Computed values

SnNi8Sc3 (P3m1, trigonal) was studied in r²SCAN, where its plasma frequency equals 1.79 eV, its rms Fermi velocity equals 1.63 ×10⁵ m/s, its resistivity times mean free path equals 27.8 ×10⁻¹⁶ Ω m², its lowest plasma frequency equals 1.69 eV, its highest plasma frequency equals 1.83 eV and its resistivity times mean free path along best axis equals 26.1 ×10⁻¹⁶ Ω m².